DFT results

At the transition-state theory on optB88-vdW//r²SCAN+rVV10 level, the reaction O-H* + Ru(tmm)(CO)3 → O-Ru(CO)3(tmm·H)* (Ru(tmm)(CO)3 = tricarbonyl(trimethylenemethane)ruthenium) at a full inhibitor layer of benzoic acid (bound by PhCOOH + OH* → C7H5O2* + H2O; 3.4 per nm²) on amorphous SiO2 with 4.1 OH per nm² (1.45 nm² cell, gas at 10 Pa) (remark: not checked against measurements; from a constrained structure, not a true saddle; one patch of a glass that a learned potential made; other bonds change too; the slab has a lower form; with estimated vibrations) shows a log10 of the surface reaction rate constant relative to the adsorbed state, k in s⁻¹, T = 250 °C of -16.9.